Calculated properties

TASK run on Cd2HgSe3 (Imm2) finished: calculated width of the largest electronic gap close to E_F = 1.120 eV, calculated highest occupied to lowest unoccupied eigenvalue gap = 1.120 eV
optPBE-vdW run on famatinite-type Ga3InP4, point defect V_In⁰, 32-atom cell, from the pure elements finished: formation energy E_f = 3.7 eV
PBEsol run on CaPt3P (Pm), neutral Pt vacancy (9-fold site), 30-atom cell, from the pure elements finished: formation energy E_f = 1.2 eV
HSE06 run on AuHf4N2Sn (P-6m2), point defect Hf_Au⁰, 32-atom cell, from the pure elements (remark: doubtful: it includes the strain energy of another functional's geometry) finished: formation energy E_f = 1.7 eV
optB86b-vdW run on AlIr2TiY (I-4m2) finished: DOS within ~0.2 eV of E_F = 0.764 states/eV per atom
HSE06 run on A15 Mo3Ge (Pm-3n), V substituting for Mo, 1 in 24 finished: DOS within ~0.4 eV of E_F = 0.403 states/eV per atom
HSE06 run on ScGeTe3, Se substituting for Te (next to 3 Ge and 3 Sc) in a sheet, 1 in 12 finished: DOS within ~0.4 eV of E_F = 0.315 states/eV per atom
r²SCAN run on Al9Hf2Sc (P4/mmm) finished: DOS within ~0.4 eV of E_F = 0.347 states/eV per atom
PBEsol run on GeMn2 (P63/mmc), (10-10) slab, 14.2 Å film finished: work function Φ = 4.4 eV
rev-vdW-DF2 run on GeSb4SnTe8 (C2/m) (remark: doubtful: the gap is so narrow that the bands may be crossed or inverted) finished: calculated band gap = 0.1 eV
r²SCAN+D3(BJ)-ATM run on Mo3ReS10W (Cm) finished: DOS within ~0.4 eV of E_F = 0.371 states/eV per atom
HSE06 run on ZrMoO4 (Cmmm), (100) surface, 6.7 Å film finished: largest atomic spin magnetic moment = 1.148 Bohr magnetons
HSE06 run on MgAgSn (F-43m) finished: DOS within ~0.2 eV of E_F = 0.314 states/eV per atom, average Fermi velocity = 11.28 10⁵ m/s
WC run on In2Pd (I4/mcm) (remark: doubtful) finished: DOS within ~0.2 eV of E_F = 0.367 states/eV per atom
HISS run on BaS3Te (Pnma), (001) slab, 22.0 Å film (remark: doubtful: it includes the strain energy of another functional's geometry) finished: surface energy γ = 0.3 J m-2
HSE06 run on O4Ti3 (I4/mmm), point defect N_O (4-fold site), 1 in 20 finished: ΔE_sub = 2.0 eV
HSE06 run on AlCrSe3 (Cmc21), nanosheet, 1 layer (remark: doubtful: it includes the strain energy of another functional's geometry) finished: ΔE_f = -0.9 eV per atom
r²SCAN+SOC run on Ag3Au2La4 (P-3m1), (10-10) slab, 8.8 Å film finished: DOS within ~0.2 eV of E_F = 0.806 states/eV per atom
PBEsol run on Ag3Al5 (P4mm) finished: DOS within ~0.4 eV of E_F = 0.313 states/eV per atom
MACE-MPA-0 (machine-learned potential) run on CdPd10Zn (P4/mmm) finished: volume = 16 Å³/atom
HSE03 run on double perovskite GeLa2MgO6 finished: calculated width of the largest electronic gap close to E_F = 5.741 eV, calculated highest occupied to lowest unoccupied eigenvalue gap = 5.741 eV
PBEsol run on Bi4Li4SSe3 (Cm) finished: volume = 26 Å³/atom
PET-OMat-S (machine-learned potential) run on CdS2SeTe3Zn5 (Cm) finished: volume = 26 Å³/atom
PBEsol run on Ag3PdSn2Zr2 (Pn-3m) (remark: doubtful: the cell and its end members may not have kept one structure) finished: formation energy referenced to the Fm-3m phases of ZrPd2Sn and ZrAg2Sn = -5.222 meV/atom